1. BaSrAgCuO4 in Pmmm, +3.6% shear strain between [100] and [001]: r2SCAN meta-GGA density of states within about 0.2 eV of the Fermi level 0.159 states/eV per atom, energy relative to the unstrained cell 2.470 meV/atom, shear stress 1.469 GPa
2. B1 Pt6 Zr2 in Fm-3m, cubic: DFT (PBEsol) density of states within about 0.2 eV of the Fermi level 1.117 states/eV per atom
3. Mg2ZrAu in I4/mmm: HSE06 hybrid DFT density of states within about 0.2 eV of the Fermi level 0.326 states/eV per atom
4. Al1 Au1 Cu2 in P2_1/m, monoclinic: r2SCAN meta-GGA density of states within about 0.2 eV of the Fermi level 0.257 states/eV per atom, energy relative to the P4/mmm structure 25.49 meV/atom